First-principles data

magnesium selenite in Pnma, #62 was studied in DFT-HSE06, where its calculated Eg (direct) equals 5.92 eV. Within r2SCAN+rVV10, CsKSnI6 in I-4, #82 is found to have an energy relative to competing phases of 12 meV/atom. Within HSEsol, AgSn2SbSe4 in R-3m, #166 is found to have a volume per atom of 24.8 Å3/atom. Within DFT-PBE, lanthanum tantalate in Cmcm, #63 is found to have a shear modulus of elasticity of 63.3 GPa and a Young's modulus of 164 GPa.